Calculated properties

Task: estimate the hybrid DFT (HSE06) result for Ga on Si's site next to P on Si's site in α-quartz SiO2 [P3221] (charge -1, spin 1/2, about C1 symmetry, nucleus: O with 1 P at 1.54 Å and 1 Ga at 1.83 Å, 1.54 Å from the atom with the most spin) (remark: this charge is never the stable one).
Answer: p-projected spin magnetization within the atom's PAW sphere 0.026 electrons

Task: estimate the hybrid DFT (HSE06) result for H_i in monoclinic HfO2 [P2_1/c] (charge 0, spin 1/2, about C1 symmetry, nucleus: O with 3 Hf at 2.05 to 2.14 Å and 1 H at 2.18 Å, 2.18 Å from the atom with the most spin) (remark: this charge is never the stable one).
Answer: p-projected spin magnetization within the atom's PAW sphere 0.022 electrons

Q: What does hybrid DFT (HSE06) give for V_N in beta-Si3N4 (charge 0, spin 1/2, on the N site with 3 Si at a mean 1.73 Å, about Cs symmetry, nucleus: N with 3 Si at 1.73 to 1.74 Å, 1.74 Å from the atom with the most spin, mean of 2 alike)?
A: The p-projected spin magnetization within the atom's PAW sphere is 0.026 electrons.

Task: estimate the hybrid DFT (HSE06) result for Ge_Al in alpha-Al2O3 [R-3c] (charge 0, spin 1/2, about C3 symmetry, nucleus: O with 3 Al at 1.85 to 1.97 Å and 1 Ge at 2.12 Å, 2.12 Å from the atom with the most spin, mean of 3 alike) (remark: this charge is never the stable one).
Answer: p-projected spin magnetization within the atom's PAW sphere 0.046 electrons